Calculated properties

formula  case  theory  remark  result
atomic N coadsorbed with a pre-existing SiCl adlayer (5.4 nm⁻²) on Si-terminated CoSi2(111)  cell cross-section 1.12 nm^2  rev-vdW-DF2  the surface itself rearranges  ΔWF on adsorption 0.11 eV
N(CH3)2/RhAl(110) adsorption system (Al/Rh-terminated, 15.8 Al/nm² preadsorbed)  cell cross-section 1.01 nm^2  rev-vdW-DF2  the surface itself rearranges  ΔWF on adsorption -0.65 eV; harmonic ν_max of the adsorbate 2997 1/cm
Ni(CH3N(CH3)CH2C(CH3)O)(dmap) adsorbed on Al/Ni-terminated NiAl(110) precovered with 4.9 Al(CH3) per nm²  1.64 nm² cell, dmap: 1-dimethylamino-2-propoxide  rev-vdW-DF2  close to its periodic image, so may depend on the cell's size  ΔWF on adsorption -0.58 eV; harmonic ν_max of the adsorbate 3100 1/cm
(MeCp)PtMe3 on the bare (0001) face of Ti  molecular adsorbate, areal density 0.84 nm⁻²  r2SCAN+rVV10  partly dissociated, with a bond stretched by over 18%; the slab's magnetism is unchecked; the slab's magnetism is probably much exaggerated; at best metastable, as a reacted form is lower in r2SCAN+rVV10  adsorbate-induced work-function shift, Δφ -0.70 eV; adsorbate spin magnetic moment from Hirshfeld partitioning (absolute value) 0.70 μB
adsorbed Ta atom on the Al-terminated Al3Ta(110) surface precovered with 9.3 C atoms/nm²  cell cross-section 1.4 nm^2  rev-vdW-DF2  the surface itself rearranges; the layer rearranges into a lower form than its reference; the layer has a lower arrangement that the search missed; the search may have missed a lower arrangement of the layer; may include a further rebuilding of the surface  ΔWF on adsorption 0.01 eV; harmonic ν_max of the adsorbate 164 1/cm
CH adsorbed on Al-terminated Al3Ti(110) precovered with 10.7 C per nm²  1.4 nm² cell  rev-vdW-DF2  the surface itself rearranges; the layer rearranges into a lower form than its reference; an adsorbed state may be short-lived; the layer has a lower arrangement that the search missed; may include a further rebuilding of the surface  ΔWF on adsorption -0.14 eV; harmonic ν_max of the adsorbate 2975 1/cm